First-principles data

formula; symmetry; method; remark; result
orthorhombic Zn5Pt6Fe; Immm, No. 71; r2SCAN; metallic, and in good metals electrons carry most of the heat; "B/G 2.75; longitudinal speed of sound 4.42 km s⁻¹; shear sound velocity 2.19 km s⁻¹; Debye velocity 2.46 km s⁻¹; Debye temperature θD 302 K; minimum lattice thermal conductivity 0.84 W/m·K"
Cr2UVO8; Cmmm; r2SCAN+U; -; "E above hull 66 meV atom⁻¹; mass density 6.58 g/cc"